Computed values

monoclinic N8Si3Zr3 in #6 by PET-OMat-S (machine-learned potential) -> average volume per atom 13.8 A^3/atom